{"formula": "Mg₂Si (magnesium silicide)", "sg": "Fm3̄m", "case": "(001) biaxial strain, ε = -0.75%", "xc": "PBEsol+D3(BJ)", "remark": "doubtful: the gap is so narrow that the bands may be crossed or inverted", "theoretical minimum direct band gap [eV]": 2.111, "experiment": "unstrained Mg2Si (antifluorite, Fm-3m): smallest direct gap = 2.27 eV (E0 transition at k = 0, tentative assignment, electroreflectance)"}